Formula; Space group; Case; Theory; Result
Zr2ZnGa; P4/mmm; -; DFT-PBEsol; "density of states within about 0.2 eV of the Fermi level 0.765 states/eV per atom; mean Fermi velocity 3.430 10⁵ m/s; shear modulus (Hill average) 43.77 GPa; Young's modulus (Hill average) 116.4 GPa; elastic constant C11 139.7 GPa; elastic constant C12 103.2 GPa"
cubic Ir2Na; No. 227; in the NaPt2 lattice; vdW-DF3-opt1; density of states within about 0.2 eV of the Fermi level 1.897 states/eV per atom